Simulation summary

[r2SCAN] ScTi2Co3(213) (P4/mmm, tetragonal): electron work function = 3.54 eV
[r2SCAN+rVV10] Gd2Os (Pnma), (001) surface: electron work function = 3.02 eV
[r2SCAN] YPt8P2(20-1) (C2/m, monoclinic): electron work function = 5.33 eV
[r2SCAN] ScCuGe (P-62m), (20-21) surface: electron work function = 4.05 eV
[r2SCAN] ZrMoSi (Pnma), (112) surface: electron work function = 4.15 eV
[r2SCAN] LaSm3 (P63/mmc), (10-10) surface: electron work function = 3.10 eV
[r2SCAN] YCoNi(110) (Imma, orthorhombic): electron work function = 3.16 eV
[r2SCAN] Zr2TaGe2(201) (P4/mbm, tetragonal): electron work function = 4.20 eV
[PBEsol] SrRh3P2(201) (C2/m, monoclinic): electron work function = 2.33 eV
[r2SCAN] MgGaAl(100) (Pnma, orthorhombic): electron work function = 3.52 eV
[r2SCAN] Ca4OsN4(102) (P-1, triclinic): electron work function = 2.45 eV
[r2SCAN] stannite Cu2HgSnTe4(102): electron work function = 5.10 eV
[r2SCAN] Lu2Cu2Sn(211) (P4/mbm, tetragonal): electron work function = 3.76 eV
[r2SCAN+rVV10] Ba3Pt4Sb4 (Immm), (017) surface: electron work function = 3.70 eV
[PBEsol] TaV3C(100) (Pnma, orthorhombic): electron work function = 4.62 eV
[r2SCAN] Ni2PtGa(111) (P4/mmm, tetragonal): electron work function = 4.87 eV
[r2SCAN] YMn2Si2(103) (I4/mmm, tetragonal): electron work function = 3.78 eV
[r2SCAN] SrIrP (P213), (100) surface: electron work function = 3.34 eV
[RPBE] PtCd2In(21-30) (P63/mmc, hexagonal): electron work function = 4.00 eV
[r2SCAN+rVV10] Sc2RhGa(331) (Fm-3m, cubic): electron work function = 3.68 eV
[RPBE] AuGa(210) (Pnma, orthorhombic): electron work function = 4.39 eV
[r2SCAN] CaCu2Si2(102) (I4/mmm, tetragonal): electron work function = 3.54 eV
[r2SCAN+rVV10] Sc3SbS(015) (Pnma, orthorhombic): electron work function = 3.40 eV
[r2SCAN] Pt2Au(01-11) (P-3m1, trigonal): electron work function = 5.58 eV
[r2SCAN] Mn3Fe2Ge3(10-10) (P63/mcm, hexagonal): electron work function = 4.97 eV
[r2SCAN] Pd4Cu3Si(116) (I4/mmm, tetragonal): electron work function = 4.75 eV
[r2SCAN] Hf2ZrGe2 (P4/mbm), (201) surface: electron work function = 4.14 eV
[r2SCAN] FeCo2(21-30) (P-3m1, trigonal): electron work function = 4.57 eV
[r2SCAN] Ca4Ni2CuC5(100) (C2/m, monoclinic), spin polarization neglected: electron work function = 2.57 eV
[r2SCAN] Nb3AlC(130) (Cmcm, orthorhombic): electron work function = 4.41 eV
[r2SCAN] Li2CuSn(221) (Fm-3m, cubic): electron work function = 3.44 eV
[r2SCAN] ThCr2Si2-type YIr2Si2(103): electron work function = 4.33 eV